First-principles data

Compound & System & Theory & Remark & ¹⁷O quadrupole coupling constant (C_Q) [MHz] & η_Q \\
\hline
amorphous InGaZnO₄ quenched at 270 K/ps & O atom (of a hydroxyl; neighbours Ga at 1.87 Å (which has 4 O), Zn at 2.09 Å (5 O), Ga at 2.29 Å (5 O); H at 0.980 Å; 0.98 Å from the defect) at interstitial H (charge -1; as a hydroxyl; nearest metals Ga at 2.3 Å, Ga at 2.3 Å, Zn at 2.4 Å, Zn at 2.5 Å and In at 3.2 Å) & LAK on r2SCAN geometries & such values missed their lab check; a learned potential made the glass; metals trap two of the electrons, and in HSE06 such forms are almost never as stable as charge +1; includes a lasting rearrangement of the glass & -5.07 & 0.69 \\